{"compound": "AlGaNSb", "space_group": "P3m1, trigonal", "method": "r2SCAN", "remark": "doubtful: the cell is unstable against strain in DFT", "elastic constant C11 [GPa]": 172.2, "elastic constant C12 [GPa]": 69.70, "elastic constant C13 [GPa]": 3.55, "elastic constant C33 [GPa]": 49.30, "elastic constant C44 [GPa]": -14.81}
{"compound": "LaLuO3 (lanthanum lutetium oxide)", "space_group": "P3m1, trigonal", "method": "MACE-MPA-0 (machine-learned potential)", "elastic constant C11 [GPa]": 169.3, "elastic constant C12 [GPa]": 150.2, "elastic constant C13 [GPa]": 74.81, "elastic constant C33 [GPa]": 147.2, "elastic constant C44 [GPa]": 49.57}
{"compound": "ZnRu4Mo3", "space_group": "R-3m, rhombohedral", "method": "r2SCAN", "remark": "doubtful: the cell is unstable against strain in DFT", "elastic constant C11 [GPa]": 402.1, "elastic constant C12 [GPa]": 258.4, "elastic constant C13 [GPa]": 179.9, "elastic constant C33 [GPa]": 434.4, "elastic constant C44 [GPa]": -105.8}
{"compound": "Ni2MoW", "space_group": "P4/mmm, tetragonal", "system": "cell parameters taken from WMoRu2", "method": "SevenNet-l3i5 (machine-learned potential)", "elastic constant C11 [GPa]": 117.9, "elastic constant C12 [GPa]": 172.1, "elastic constant C13 [GPa]": 105.6, "elastic constant C33 [GPa]": 155.3, "elastic constant C44 [GPa]": 65.96}